Computed values

According to ωB97M-V//ωB97X-D3(BJ), the product adduct in the gas-phase ligand-exchange reaction of GeCl3CH3 with Al(CH3)3 to give GeCl2(CH3)2 and Al(CH3)2Cl (multiplicity = 1) (remark: not checked against measurements) has a ΔH(298 K) relative to separated reactants of -156.0 kJ mol⁻¹.
At the PBE0-D3(BJ)/SMD//B3LYP-D4 with 12 explicit outer waters level, [Pt(C2H3N3)(H2O)3]²⁺(aq) ⇌ [Pt(C2H3N3)(OH)(H2O)2]⁺(aq) + H⁺(aq) (ligand, in any protonation state: 1,2,4-triazole) (remark: the same calculation in ωB97M-V/SMD missed its lab check; the method's mean absolute error on like measurements is 2.2 log units) shows an acid dissociation constant (pKa) at 25 °C of 1.6.
At the DFT (PBEsol) level, polar orthorhombic (Pca21) Hf0.5Zr0.5O2 with Lu on 6.25% of the cation sites and compensating vacancies on 1.56% of the O sites ((111) film at +2% biaxial strain, one quasi-random Hf15Zr15Lu2O63 cell, uniform polarization reversal through the tetragonal structure) (remark: not checked against measurements) shows an activation barrier for ferroelectric switching of 30.7 meV per formula unit, an energy of the polarization-reversed state with respect to the starting state, for a fixed dopant arrangement of 6.8 meV per formula unit and a half of the polarisation reversal 2P_s along the c-axis of 44.8 μC cm⁻².
According to r2SCAN+rVV10, a loss peak (mostly the antisymmetric deformation of CH3 bonded to N) in the infrared difference spectrum (after less before, reacting groups only, field normal to the surface, 20 cm-1 line width) of the step NMe2* → NMe* + CH3* (earlier: NMe2 is adsorbed alone) on bare ruthenium (0001) substrate (in-plane cell area of 1.0 nm²) (remark: such values missed their lab check in r2SCAN+rVV10; the product may have lower forms) has a harmonic vibrational frequency of 1491 1/cm.
At the rev-vdW-DF2 level, the fragmentation CHCC(a) → CH(a) + C2(a) on (10-11)-oriented ε-TaN with nitrogen termination (remark: this method missed its lab check) shows a reaction barrier measured from the adsorbed reactant of 1.21 eV.
At the DFT (r2SCAN) level, H diffusion along the coincidence interface between Ir (111) and the Ta-terminated (0001) face of WC-type TaN (16:13 lattice match, 13.9° rotation, strains of 2.7% and 2.7% in TaN) (remark: this method missed its lab check; an idealized interface) shows a segregation energy from the Ir lattice interior, most stable bulk site as reference (negative = stable segregation) of -1.33 eV.
At the hybrid DFT (HSE06) level, Al_Hf–H_i in o-hafnium(IV) oxide (Pca2_1) (charge -1, spin 1/2, about C1 symmetry, nucleus: Hf with 7 O at 2.05 to 2.23 Å, 3.44 Å from the atom with the most spin) (remark: hardly checked against measurements for such a metal; this charge is never the stable one; the electron may be partly the host's own; the orbital term is left out, and may be large; the isotropic part lacks core polarization) shows a ¹⁷⁷Hf principal hyperfine coupling constant (smallest in magnitude) of 29.6 MHz, an intermediate-magnitude principal value of the ¹⁷⁷Hf hyperfine tensor of 31.8 MHz and a largest-magnitude principal value of the ¹⁷⁷Hf hyperfine tensor of 32.8 MHz.
At the harmonic transition-state theory on r2SCAN+rVV10//rev-vdW-DF2 level, the reaction Rh(acac)(cod)* → Rh(cod)* + acac* on Rh(111) precovered with 10.2 Si per nm² (1.57 nm² cell, acac: acetylacetonate, cod: 1,5-cyclooctadiene) (remark: the same calculation in rev-vdW-DF2 missed its lab check on clean surfaces' barriers; a bond is so stretched that an adsorbate may be little more than its pieces; an adsorbed state may be short-lived; only an estimate, as no saddle converged; the slab's lower magnetic state isn't used; may be too fast, as any rise to the separated fragments isn't counted) shows a lg(k_fwd/s⁻¹) at 200 °C of 9.3, a lg(k_fwd/s⁻¹) at 300 °C of 9.9 and a lg(k_fwd/s⁻¹) at 400 °C of 10.3.
At the r2SCAN+rVV10 level, N2O on clean Cu(100) (coverage 0.99 per nm², reacted: split into N2 (on Cu) and O (on Cu), 1 N-O bond opened) (remark: this method missed its lab check; other products may be lower) shows a reactive adsorption energy E_ads vs. gas-phase adsorbate (more negative = stronger binding) of -3.07 eV.
At the r2SCAN+rVV10 level, an F atom (bonded to Ti of the surface) of reacted SiF4 (split into F3Si (on O and Ti) and F (on Ti)) on bare TiO2 anatase (101) surface (at a coverage of 0.86/nm²) (remark: other products may be lower) shows a r(F_ads–Ti_surf) of 1.78 Å and a height along the surface normal, measured from the adsorbate-free slab's topmost heavy atom of 1.1 Å.
At the r2SCAN ΔSCF on r2SCAN+rVV10 geometries level, a C atom (in C2H5OZn; bonded to 3 H and C) of the adsorbed product of the step O-ZnEt* + N2O → O-Zn(OEt)* + N2 (earlier: ZnEt2 binds at O-H and loses Et as C2H6) on hydroxylated wurtzite ZnO(0001) surface with 5.6 OH per nm² in bridge sites (at a coverage of 0.92/nm²) (remark: not checked against measurements; the slab has an unscreened polarization field; the product may have lower forms) shows a C 1s binding energy shift vs. C bonded to 3 H and C in gas-phase DEZ of -2.42 eV, an initial-state part of the C 1s shift (relative to C bonded to 3 H and C in gaseous ZnEt2) of -1.02 eV and a core-hole screening (final-state) term of the C 1s binding energy shift w.r.t. C with 3 H and one C neighbors in gas-phase DEZ of -1.40 eV.
According to RPBE, a single Co adatom on Pt(1 ML, pseudomorphic)/Ir(111) (remark: not checked against measurements; the added element's arrangement is assumed) has a hopping barrier along the easiest diffusion direction of 0.116 eV.